[DFT (PBEsol)] FeCo2 (space group R3m), Ir substituting for Co (16-fold site), 1 in 16: density of states within about 0.4 eV of the Fermi level = 1.112 states/eV per atom, spin polarisation near the Fermi level = -39.08 %, net spin moment of the cell = 42.99 μB, largest spin moment on one atom = 2.744 μB